DFT results

orthorhombic (Pca2_1) Hf0.5Zr0.5O2(001) ferroelectric capacitor with Ti-terminated TiN(111) electrodes at zero bias, 8 cation planes thick, ordered alloy, rock-salt TiN strained to fit the film, abrupt single-domain model, polarization counted from cubic fluorite, with Zr in place of all the outermost cations at its top interface, at the top electrode by PBEsol on r2SCAN+rVV10 geometries (remark: the same calculation in r2SCAN+rVV10 missed its lab check; electrons in the film probably pin an interface's barrier; includes any change in the interface's bonding) => Φn(P away from electrode) − Φn(P toward electrode) 0.52 eV
wurtzite-phase Ga0.67Sc0.33N (0001) layer between two grounded Ni-terminated NiAl (001) contacts, t = 8 cation layers, ordered zigzag chains of minority cations, NiAl (CsCl type) strained to film, monodomain, abrupt interfaces by r2SCAN+rVV10 (remark: this method missed its lab check; includes any change in the interface's bonding) => Φn(P away from electrode) − Φn(P toward electrode) 0.41 eV, λ_eff 0.016 angstrom
orthorhombic (Pca2_1) HfO2(001) ferroelectric capacitor with Ti-terminated TiN(111) electrodes at zero bias, 8 cation planes thick, rock-salt TiN strained to fit the film, abrupt single-domain model, polarization counted from cubic fluorite, with 1/2 O added for each outermost cation at its top interface, at the bottom electrode by PBEsol with a finer k-mesh on r2SCAN+rVV10 geometries (remark: the same calculation in r2SCAN+rVV10 missed its lab check; includes any change in the interface's bonding) => Φn(P away from electrode) − Φn(P toward electrode) -0.24 eV
short-circuited RuAl(110)/Hf0.5Zr0.5O2(001)/RuAl(110) capacitor with a ferroelectric Pca2_1 film, 8 cation planes thick, ordered alloy, CsCl-type RuAl strained to fit the film, abrupt single-domain model, polarization counted from cubic fluorite, with 1/2 O added and 1/2 H added for each outermost cation at its top interface, at the top electrode by PBEsol with a finer k-mesh on r2SCAN+rVV10 geometries (remark: the same calculation in r2SCAN+rVV10 missed its lab check; includes any change in the interface's bonding) => Φn(P away from electrode) − Φn(P toward electrode) -0.25 eV
a shorted capacitor of wurtzite ZnO (0001) between C-ended TaC(111) electrodes, 8 cation planes thick, rock-salt TaC strained to fit the film, abrupt single-domain model by PBEsol with a finer k-mesh on r2SCAN+rVV10 geometries (remark: the same calculation in r2SCAN+rVV10 missed its lab check; carriers spilled into the film in r2SCAN+rVV10, so barriers and fields reflect a pinned band edge, not the interface; includes any change in the interface's bonding) => Φn(P away from electrode) − Φn(P toward electrode) -1.50 eV
shorted capacitor of wurtzite AlN (0001) on Pt(111) and under Ti-ended TiN(111), 8 cation planes thick, fcc Pt and rock-salt TiN strained to fit the film, abrupt single-domain model, at the bottom electrode by TASK on r2SCAN+rVV10 geometries (remark: the same calculation in r2SCAN+rVV10 missed its lab check; an electrode reconstructed; includes any change in the interface's bonding) => Φn(P away from electrode) − Φn(P toward electrode) -0.05 eV
a shorted capacitor of polar (Pca21) Hf0.5Zr0.5O2 (001) between W(110) electrodes, 8 cation planes thick, ordered alloy, bcc W strained to fit the film, abrupt single-domain model, polarization counted from cubic fluorite, with Ru in place of the metal of the electrode's first plane at its top interface, at the top electrode by PBEsol on r2SCAN+rVV10 geometries (remark: the same calculation in r2SCAN+rVV10 missed its lab check; an electrode reconstructed; includes any change in the interface's bonding) => Φn(P away from electrode) − Φn(P toward electrode) -0.50 eV
a shorted capacitor of wurtzite Al0.67Sc0.33N (0001) between Mo(110) electrodes, 8 cation planes thick, ordered alloy with zigzag chains of the rarer cation, bcc Mo strained to fit the film, abrupt single-domain model, with 1/3 N removed for each outermost cation at its top interface, at the bottom electrode by PBEsol on r2SCAN+rVV10 geometries (remark: the same calculation in r2SCAN+rVV10 missed its lab check; includes any change in the interface's bonding) => Φn(P away from electrode) − Φn(P toward electrode) -0.35 eV
wurtzite-phase Al0.67Sc0.33N (0001) layer between two grounded Ti-terminated TiN (111) contacts, 8 cation planes thick, ordered alloy with zigzag chains of the rarer cation, rock-salt TiN strained to fit the film, single domain, with Ga in place of all the outermost cations at its top interface, at the bottom electrode by RPBE on r2SCAN+rVV10 geometries (remark: the same calculation in r2SCAN+rVV10 missed its lab check; the electrode is strained by up to 5.6%; an interface reacted; carriers spilled into the film in r2SCAN+rVV10, so barriers and fields reflect a pinned band edge, not the interface; includes any change in the interface's bonding) => Φn(P away from electrode) − Φn(P toward electrode) -1.31 eV
Ru(0001)/w-AlN(0001)/Ru(0001) junction in short circuit, 8 cation planes thick, hcp Ru strained to fit the film, abrupt single-domain model, with 1/3 N added for each outermost cation at its top interface, at the top electrode by RPBE on r2SCAN+rVV10 geometries (remark: the same calculation in r2SCAN+rVV10 missed its lab check; includes any change in the interface's bonding) => Φn(P away from electrode) − Φn(P toward electrode) -0.47 eV